CoSb(PO₄)₂ (P-1, no. 2)
functional: r2SCAN+U
electron mass (at 6° from a): 1.2 m_e
electron mass (at 3° from the normal to the ac plane): 1.9 m_e
electron mass (at 6° from the normal to the ab plane): 2.7 m_e

K₄Mo₃O₇(O₂)₄·2H₂O (P-1, no. 2)
functional: DFT (r2SCAN)
electrons per atom (filled shells, K 3p): 6.0
band centre from the valence band top (filled shells, K 3p): -11.93 eV
electrons per atom (filled shells, Mo 4d): 3.3
band centre from the valence band top (filled shells, Mo 4d): -4.51 eV
electrons per atom (filled shells, O 2p): 4.6
band centre from the valence band top (filled shells, O 2p): -3.41 eV

Sr₂FeSnO₆ (P4/mmm, no. 123)
functional: r2SCAN+U
site moments (Fe): 3.56 μB

BaRhGe (P4/nmm, no. 129)
functional: r2SCAN+rVV10
spin polarisation at Fermi level: -47 %

Sr₂Rh₃Ge₂ (Pmma, no. 51)
functional: DFT (r2SCAN)
absorption of a small sphere in water (400 to 700 nm): 18 μm²/μm³
absorption of a small sphere in water (700 to 1350 nm): 4.8 μm²/μm³

Y₃MgN (R-3c, no. 167)
functional: DFT (r2SCAN)
permittivity at 633 nm (ε1): 4.2
permittivity at 633 nm (ε2): 16

Na3MgRu2O6 (P-1)
functional: DFT (r2SCAN)
net magnetic moment: 0.00 μB per atom

Cu3MnSe2S2 (Cmm2)
functional: DFT (r2SCAN)
elastic constant (C11): 72.5 GPa
elastic constant (C12): 30.3 GPa
elastic constant (C13): 21.7 GPa
elastic constant (C22): 65.7 GPa
elastic constant (C23): 22.4 GPa
elastic constant (C33): 76.1 GPa

Sr₂PdAu₃Zn₄ (P-4m2, no. 115)
functional: DFT (r2SCAN)
theoretical band gap: 0.00 eV

La₅Rh₂Ge₅ (C2/m, no. 12)
functional: DFT (r2SCAN)
states at the Fermi level per eV per atom of its element (La 5d): 0.47
states at the Fermi level per eV per atom of its element (La 4f): 0.067
states at the Fermi level per eV per atom of its element (Rh 4d): 0.42
states at the Fermi level per eV per atom of its element (Ge 4s): 0.017
states at the Fermi level per eV per atom of its element (Ge 4p): 0.37

C13H15N3O2 (P21/m)
functional: hybrid DFT (HSE06)
theoretical least direct gap: 2.71 eV
theoretical band gap with spin-orbit coupling: 2.71 eV

La₃YPt₈ (R3m, no. 160)
functional: DFT (r2SCAN)
states at the Fermi level: 0.28 per eV per atom

Mg₄Sn₅ (I4/mmm, no. 139)
functional: DFT (r2SCAN)
field gradient Vzz (Mg): 0.16 ×10²¹ V/m²
field gradient's asymmetry (Mg): 0.28
quadrupole coupling size (Mg): 0.757 MHz
highest NQR line (Mg): 0.224 MHz

C₅H₆ClN₃ (P2₁/c, no. 14)
functional: r2SCAN+rVV10
hole mass (along b): 4.8 m_e
hole mass (at 3° from the normal to the bc plane): 6.4 m_e
hole mass (at 3° from c): 16 m_e

C8H14Br2N2O2 (P21/c)
functional: r2SCAN+rVV10
electron mass (along a): 1.6 m_e
electron mass (along b): 5.0 m_e
electron mass (normal to the ab plane): 26 m_e

Ti₆Mn₅Si (Pmmn, no. 59)
functional: DFT (r2SCAN)
volume: 13.7 Å³ per atom

YPd₈ (I4/mmm, no. 139)
functional: DFT (r2SCAN)
permittivity at 633 nm (ε1): -7.8
permittivity at 633 nm (ε2): 16

LiAgNp2O2Te2 (P-4m2)
functional: DFT (r2SCAN)
electrons per atom (filled shells, Ag 4d): 9.9
band centre from the valence band top (filled shells, Ag 4d): -5.05 eV
electrons per atom (filled shells, Np 6d): 1.5
band centre from the valence band top (filled shells, Np 6d): -4.64 eV
electrons per atom (filled shells, Np 5f): 4.2
band centre from the valence band top (filled shells, Np 5f): -0.47 eV

CsNaPaBr₆ (P-31c, no. 163)
functional: r2SCAN+rVV10
band centre from the valence band top (filled shells, Br 4p): -3.29 eV

Zr2Ir5AlB2 (P4/mbm)
functional: DFT (r2SCAN)
mean Bader charge (Zr): 1.88 e
mean Bader charge (Ir): -1.17 e
mean Bader charge (Al): 2.12 e
mean Bader charge (B): -0.02 e

Pd₆Au₅As (Immm, no. 71)
functional: DFT (r2SCAN)
mean interband ε2 from 800 to 2500 nm: 42

Na3Ag2IrO6 (C2/m)
functional: DFT (r2SCAN)
sizes of spin moments (with spin-orbit coupling, Ir): 0.90 μB

Li3Cu4FeO8 (C2/m)
functional: r2SCAN+U
formation energy: -1.32 eV per atom

BaAg₆In₁₂ (R-3m, no. 166)
functional: DFT (r2SCAN)
width of hyperbolic range: 0.00 eV
mean interband ε2 from 800 to 2500 nm: 79

NaBa₄B₁₀O₁₈BrF₂ (P2₁/c, no. 14)
functional: DFT (r2SCAN)
mean Bader charge (Na): 0.89 e
mean Bader charge (Ba): 1.68 e
mean Bader charge (B): 2.43 e
mean Bader charge (O): -1.64 e
mean Bader charge (Br): -0.78 e
mean Bader charge (F): -0.86 e

CaWBO₅ (C2/c, no. 15)
functional: r2SCAN+U
electron density of states mass: 2.5 m_e
effective density of conduction states at 300 K: 1e+20 per cm³
distance to the next conduction band of its spin: 0.00 eV
hole mass: 3.2 m_e
hole density of states mass: 7.7 m_e
effective density of valence states at 300 K: 5.4e+20 per cm³

PH₄I (P4/nmm, no. 129)
functional: r2SCAN+rVV10
mean Bader charge (P): 2.54 e
mean Bader charge (H): -0.47 e
mean Bader charge (I): -0.64 e

Ba₂AuAl (R3m, no. 160)
functional: r2SCAN+rVV10
field gradient Vzz (Al): 1.62 ×10²¹ V/m²
field gradient's asymmetry (Al): 0.00
quadrupole coupling size (Al): 5.75 MHz
highest NQR line (Al): 1.73 MHz

C8H10Li4O13 (C2221)
functional: r2SCAN+rVV10
shear modulus: 15.2 GPa
Young's modulus: 39.8 GPa
Poisson ratio: 0.31
density: 1.81 g/cm³
hydrostatic bulk modulus: 30.2 GPa
universal anisotropy index: 0.96

La4BiPSe2 (P2/m)
functional: r2SCAN+rVV10
volume: 30.1 Å³ per atom

Mn(AsF6)2 (I-42d)
functional: r2SCAN+U shifted to the HSE06 gap
refractive index at 589 nm (across c): 1.41
refractive index at 589 nm (along c): 1.42

TlCr₃O₈ (P-3, no. 147)
functional: r2SCAN+U
magnetisation: 0.20 T